Simulation summary

With r²SCAN+U and HSE06, we obtain for BaMnF5 (P2_12_12_1) (remark: signs depend on the cell's orientation) a piezoelectric modulus e14 of 0.12 C/m2, a piezoelectric modulus e25 of 0.01 C/m2 and a piezoelectric modulus e36 of 0.02 C/m2.
With r2SCAN, we obtain for ScRuSbO6 (P42nm) (at 300 K) a κL along a of 21 W/m·K, a κL,b of 21 W/m·K and a lattice thermal conductivity κl in the c direction of 27 W/m·K.
Calculations on electrons in SrCa(O2)2 (C2/m) with HSE06 with spin–orbit coupling yield a thermoelectric power (TEP) at 900 K with doping of 1e+18 per cubic centimetre of -734 μV K⁻¹, a thermoelectric power (TEP) at 900 K with doping of 1e+19 per cubic centimetre of -536 μV K⁻¹, a thermoelectric power (TEP) at 900 K with doping of 1e+20 per cubic centimetre of -338 μV K⁻¹ and a thermoelectric power (TEP) at 900 K with doping of 1e+21 per cubic centimetre of -146 μV K⁻¹.
With r2SCAN, we obtain for Ca2HoTaO6 (P21/c) (remark: without LO-TO splitting) a top zone-centre optical mode of 794 cm⁻¹.